DFT results

LAK on r2SCAN geometries predicts that an O atom (neighbours Ga at 1.86 Å (which has 4 O), Zn at 2.03 Å (5 O), Zn at 2.05 Å (4 O), In at 2.21 Å (5 O); 2.35 Å from the defect) at interstitial H (charge -1; as H on metal; nearest metals Zn at 1.7 Å, In at 1.8 Å, Zn at 2.8 Å, In at 2.8 Å and Ga at 2.9 Å) in amorphous InGaZnO4 (remark: such values missed their lab check; a learned potential made the glass; usually not the lowest form at this charge; the sign means little, as η is near 1) has a quadrupole coupling C_Q of ¹⁷O of 1.15 MHz and a field-gradient asymmetry η of 0.83.